First-principles data

At the r2SCAN+SOC level, tetragonal HfTiZr4Si4 (P4/m) (-1% (001) biaxial strain) shows a DOS within ~0.2 eV of EF of 0.833 states/eV per atom, an energy relative to the unstrained structure of 3.293 meV/atom and a mean in-plane stress (negative in compression) of -2.875 GPa.